Formula & Space group & Theory & Remark & Result \\
\hline
F8NpRb2Tl & I-4m2, tetragonal & r2SCAN & - & spontaneous magnetization 0.10 T \\
thortveitite-type scandium pyrogermanate & - & r2SCAN shifted to the HSE06 gap & - & direct optical absorption onset E_onset at 1 μm⁻¹ 6.38 eV; computed onset energy in excess of the band gap Eg 0.04 eV; direct optical absorption onset E_onset at 10 μm⁻¹ 6.76 eV; α at 589 nm (direct transitions only) 0.00 per μm; ideal solar cell efficiency for a 0.5 μm thick absorber with direct absorption only 0.0 % \\
LuRuGa2 & P21/m & r2SCAN & - & 4s-projected electron count per Ga site in the occupied bands 1.0; normalized first moment of the occupied Ga 4s projected density of states about EF -6.92 eV; 4p-projected electron count per Ga site in the occupied bands 2.2; normalized first moment of the occupied Ga 4p projected density of states about EF -3.16 eV \\
CuIn2LaPd4 & R-3m, rhombohedral & r2SCAN & - & La 5d projected DOS at the Fermi level (states/eV per La atom) 0.81; La 4f projected DOS at the Fermi level (states/eV per La atom) 0.094; Pd 4d projected DOS at the Fermi level (states/eV per Pd atom) 0.20; Cu 3d projected DOS at the Fermi level (states/eV per Cu atom) 0.14; In 5s projected DOS at the Fermi level (states/eV per In atom) 0.070; In 5p projected DOS at the Fermi level (states/eV per In atom) 0.53 \\
Fr3O4Tc & Pmn21, orthorhombic & r2SCAN+rVV10 & - & zz component of the Tc electric-field-gradient tensor in its principal axis system 1.13 ×10²¹ V/m²; electric field gradient asymmetry η at the technetium nucleus 0.01; Tc quadrupolar coupling constant CQ (absolute value) 3.52 MHz; highest-frequency Tc NQR line 0.586 MHz \\
CrMnTa & Imma, orthorhombic & r2SCAN & With all its spins parallel, the crystal lies 7.5 meV per spin above this order in r2SCAN, which is far less than in the model. So its spins don't follow the model, and none of these values can be relied on & avg. spin mag. moment per Cr integration sphere 1.01 μB; avg. spin mag. moment per Mn integration sphere 2.16 μB \\
Al5Ca4SnSr & P-6m2, hexagonal & r2SCAN & - & 3p-projected electron count per Al site in the occupied bands 2.7; normalized first moment of the occupied Al 3p projected density of states about EF -2.50 eV; 5s-projected electron count per Sn site in the occupied bands 1.7; normalized first moment of the occupied Sn 5s projected density of states about EF -6.78 eV; 5p-projected electron count per Sn site in the occupied bands 4.1; normalized first moment of the occupied Sn 5p projected density of states about EF -1.30 eV \\
Y5Ir2Ag & I4/mcm & r2SCAN & - & 4d-projected electron count per Y site in the occupied bands 2.0; normalized first moment of the occupied Y 4d projected density of states about EF -2.08 eV; 5d-projected electron count per Ir site in the occupied bands 8.1; normalized first moment of the occupied Ir 5d projected density of states about EF -2.75 eV; 4d-projected electron count per Ag site in the occupied bands 9.8; normalized first moment of the occupied Ag 4d projected density of states about EF -5.06 eV \\
MgRh2Sb & I4/mmm & r2SCAN & - & maximum ρλ over the transport axes 24.3 ×10⁻¹⁶ Ω m² \\
Ba2PdGa3Al4 & P-4m2 & r2SCAN & - & Pd quadrupolar coupling constant CQ (absolute value) 19.3 MHz; highest-frequency Pd NQR line 5.78 MHz \\
bismuth tetroxide & Pnna, orthorhombic & r2SCAN & - & shear modulus 34.0 GPa; Young's modulus E 90.4 GPa; Poisson's ratio σ 0.33; ρ_calc 8.96 g/cc; bulk modulus B 87.5 GPa; universal elastic anisotropy (AU) 2.5 \\
Y6Bi2SbTe3 & C2/m & r2SCAN+rVV10 & - & zz component of the Bi electric-field-gradient tensor in its principal axis system 3.22 ×10²¹ V/m²; electric field gradient asymmetry η at the bismuth nucleus 0.28; Bi quadrupolar coupling constant CQ (absolute value) 32.9 MHz; highest-frequency Bi NQR line 5.44 MHz; zz component of the Sb electric-field-gradient tensor in its principal axis system 1.56 ×10²¹ V/m²; electric field gradient asymmetry η at the antimony nucleus 0.18 \\
Mg3Sr5 & P4/mmm, tetragonal & r2SCAN & - & computed band gap 0.00 eV \\
InNi2Pt9 & P4/mmm, tetragonal & r2SCAN & - & largest sphere-integrated spin magnetisation 1.04 μB \\
C19H13NO & P-1 & r2SCAN+rVV10 shifted to the HSE06 gap & - & n (λ = 589 nm, E at 47° to c) 1.69; 589 nm refractive index along an indicatrix axis inclined at 37° to b 2.15; refractive index at 589 nm in a direction 47° from the a axis 2.20 \\
FeS6Ta2 & C2/m, monoclinic & r2SCAN+rVV10 & - & mean Bader basin volume V_Bader of Fe 12.1 Å^3; mean Bader basin volume V_Bader of Ta 11.8 Å^3; mean Bader basin volume V_Bader of S 22.9 Å^3 \\